Computed values

| crystal | system | theory | remark | result |
|---|---|---|---|---|
| gaseous Ti(C5Me5)(OMe) | name: methoxo(pentamethylcyclopentadienyl)titanium | G0W0@ωB97X-D3(BJ)//ωB97X-D3(BJ) | not checked against measurements | vertical ionization energy from occupied level 13 (counted from the HOMO, degenerate levels as one) 14.6 eV; vertical ionization energy from occupied level 14 (counted from the HOMO, degenerate levels as one) 15.1 eV; vertical ionization energy from occupied level 15 (counted from the HOMO, degenerate levels as one) 15.3 eV; vertical ionization energy from occupied level 16 (counted from the HOMO, degenerate levels as one) 16.8 eV; vertical ionization energy from occupied level 17 (counted from the HOMO, degenerate levels as one) 19.9 eV; vertical ionization energy from occupied level 18 (counted from the HOMO, degenerate levels as one) 21.2 eV |
| gaseous AuMe(PF3) | name: methyl(trifluorophosphine)gold | G0W0@ωB97X-D3(BJ)//ωB97X-D3(BJ) | not checked against measurements | vertical ionization energy from occupied level 13 (counted from the HOMO, degenerate levels as one) 39.2 eV; vertical ionization energy from occupied level 14 (counted from the HOMO, degenerate levels as one) 40.6 eV |
| gaseous CF2=CH | name: 2,2-difluorovinyl radical | G0W0@ωB97X-D3(BJ)//ωB97X-D3(BJ) | not checked against measurements | vertical ionization energy from occupied level 13 (counted from the HOMO, degenerate levels as one) 26.0 eV; vertical ionization energy from occupied level 14 (counted from the HOMO, degenerate levels as one) 38.4 eV; vertical ionization energy from occupied level 15 (counted from the HOMO, degenerate levels as one) 40.3 eV |
| gaseous P(iPr)Cl2 | name: dichloro(isopropyl)phosphine | G0W0@ωB97X-D3(BJ)//ωB97X-D3(BJ) | not checked against measurements | vertical ionization energy from occupied level 13 (counted from the HOMO, degenerate levels as one) 20.7 eV; vertical ionization energy from occupied level 14 (counted from the HOMO, degenerate levels as one) 22.8 eV; vertical ionization energy from occupied level 15 (counted from the HOMO, degenerate levels as one) 25.0 eV; vertical ionization energy from occupied level 16 (counted from the HOMO, degenerate levels as one) 25.2 eV; vertical ionization energy from occupied level 17 (counted from the HOMO, degenerate levels as one) 26.7 eV |
| gaseous YCp2(SH) | name: bis(cyclopentadienyl)(sulfanyl)yttrium | G0W0@ωB97X-D3(BJ)//ωB97X-D3(BJ) | not checked against measurements | vertical ionization energy from occupied level 13 (counted from the HOMO, degenerate levels as one) 20.5 eV; vertical ionization energy from occupied level 14 (counted from the HOMO, degenerate levels as one) 22.6 eV; vertical ionization energy from occupied level 15 (counted from the HOMO, degenerate levels as one) 26.8 eV; vertical ionization energy from occupied level 16 (counted from the HOMO, degenerate levels as one) 31.8 eV |
| gaseous Ir(MeCp)(cod) | name: (1,5-cyclooctadiene)(methylcyclopentadienyl)iridium | G0W0@ωB97X-D3(BJ)//ωB97X-D3(BJ) | not checked against measurements | vertical ionization energy from occupied level 13 (counted from the HOMO, degenerate levels as one) 12.6 eV; vertical ionization energy from occupied level 14 (counted from the HOMO, degenerate levels as one) 12.9 eV; vertical ionization energy from occupied level 15 (counted from the HOMO, degenerate levels as one) 13.0 eV; vertical ionization energy from occupied level 16 (counted from the HOMO, degenerate levels as one) 13.6 eV; vertical ionization energy from occupied level 17 (counted from the HOMO, degenerate levels as one) 14.0 eV; vertical ionization energy from occupied level 18 (counted from the HOMO, degenerate levels as one) 14.6 eV |
| gaseous Ir(CO)(PH3) | name: carbonyl(phosphine)iridium | G0W0@ωB97X-D3(BJ)//ωB97X-D3(BJ) | not checked against measurements | vertical ionization energy from occupied level 13 (counted from the HOMO, degenerate levels as one) 22.0 eV; vertical ionization energy from occupied level 14 (counted from the HOMO, degenerate levels as one) 34.3 eV |
| gaseous Mo(C6H6)2 | name: bis(benzene)molybdenum | G0W0@ωB97X-D3(BJ)//ωB97X-D3(BJ) | not checked against measurements | vertical ionization energy from occupied level 13 (counted from the HOMO, degenerate levels as one) 19.4 eV; vertical ionization energy from occupied level 14 (counted from the HOMO, degenerate levels as one) 23.4 eV; vertical ionization energy from occupied level 15 (counted from the HOMO, degenerate levels as one) 25.8 eV; vertical ionization energy from occupied level 16 (counted from the HOMO, degenerate levels as one) 26.4 eV |
| gaseous Ir(C5Me5)(C2H4)2 | name: bis(ethylene)(pentamethylcyclopentadienyl)iridium | G0W0@ωB97X-D3(BJ)//ωB97X-D3(BJ) | not checked against measurements | vertical ionization energy from occupied level 13 (counted from the HOMO, degenerate levels as one) 13.4 eV; vertical ionization energy from occupied level 14 (counted from the HOMO, degenerate levels as one) 14.0 eV; vertical ionization energy from occupied level 15 (counted from the HOMO, degenerate levels as one) 14.6 eV; vertical ionization energy from occupied level 16 (counted from the HOMO, degenerate levels as one) 14.8 eV; vertical ionization energy from occupied level 17 (counted from the HOMO, degenerate levels as one) 15.0 eV; vertical ionization energy from occupied level 18 (counted from the HOMO, degenerate levels as one) 15.7 eV |
| gaseous IrO2Cl | name: chlorodioxoiridium | G0W0@ωB97X-D3(BJ)//ωB97X-D3(BJ) | not checked against measurements | vertical ionization energy from occupied level 13 (counted from the HOMO, degenerate levels as one) 29.9 eV; vertical ionization energy from occupied level 14 (counted from the HOMO, degenerate levels as one) 31.4 eV |
| gaseous CoCl2(SMe2) | name: dichloro(dimethyl sulfide)cobalt | G0W0@ωB97X-D3(BJ)//ωB97X-D3(BJ) | not checked against measurements | vertical ionization energy from occupied level 13 (counted from the HOMO, degenerate levels as one) 12.7 eV; vertical ionization energy from occupied level 14 (counted from the HOMO, degenerate levels as one) 12.7 eV; vertical ionization energy from occupied level 15 (counted from the HOMO, degenerate levels as one) 13.0 eV; vertical ionization energy from occupied level 16 (counted from the HOMO, degenerate levels as one) 13.3 eV; vertical ionization energy from occupied level 17 (counted from the HOMO, degenerate levels as one) 13.7 eV; vertical ionization energy from occupied level 18 (counted from the HOMO, degenerate levels as one) 13.9 eV |
| gaseous Mn(EtCp)2 | name: bis(ethylcyclopentadienyl)manganese | G0W0@ωB97X-D3(BJ)//ωB97X-D3(BJ) | not checked against measurements; a ground state's spin is unsure | vertical ionization energy from occupied level 13 (counted from the HOMO, degenerate levels as one) 13.0 eV; vertical ionization energy from occupied level 14 (counted from the HOMO, degenerate levels as one) 13.4 eV; vertical ionization energy from occupied level 15 (counted from the HOMO, degenerate levels as one) 13.6 eV; vertical ionization energy from occupied level 16 (counted from the HOMO, degenerate levels as one) 13.7 eV; vertical ionization energy from occupied level 17 (counted from the HOMO, degenerate levels as one) 14.5 eV; vertical ionization energy from occupied level 18 (counted from the HOMO, degenerate levels as one) 15.1 eV |
| gaseous CrCp(NH2) | name: amido(cyclopentadienyl)chromium | G0W0@ωB97X-D3(BJ)//ωB97X-D3(BJ) | not checked against measurements | vertical ionization energy from occupied level 13 (counted from the HOMO, degenerate levels as one) 13.8 eV; vertical ionization energy from occupied level 14 (counted from the HOMO, degenerate levels as one) 13.9 eV; vertical ionization energy from occupied level 15 (counted from the HOMO, degenerate levels as one) 15.4 eV; vertical ionization energy from occupied level 16 (counted from the HOMO, degenerate levels as one) 17.5 eV; vertical ionization energy from occupied level 17 (counted from the HOMO, degenerate levels as one) 18.0 eV; vertical ionization energy from occupied level 18 (counted from the HOMO, degenerate levels as one) 22.5 eV |
| gaseous Ti(OEt)4 | name: tetraethoxotitanium | G0W0@ωB97X-D3(BJ)//ωB97X-D3(BJ) | not checked against measurements | vertical ionization energy from occupied level 13 (counted from the HOMO, degenerate levels as one) 29.8 eV |
| gaseous IrOI2 | name: diiodooxoiridium | G0W0@ωB97X-D3(BJ)//ωB97X-D3(BJ) | not checked against measurements | vertical ionization energy from occupied level 13 (counted from the HOMO, degenerate levels as one) 13.2 eV; vertical ionization energy from occupied level 14 (counted from the HOMO, degenerate levels as one) 13.7 eV; vertical ionization energy from occupied level 15 (counted from the HOMO, degenerate levels as one) 14.8 eV; vertical ionization energy from occupied level 16 (counted from the HOMO, degenerate levels as one) 15.1 eV; vertical ionization energy from occupied level 17 (counted from the HOMO, degenerate levels as one) 15.3 eV; vertical ionization energy from occupied level 18 (counted from the HOMO, degenerate levels as one) 15.3 eV |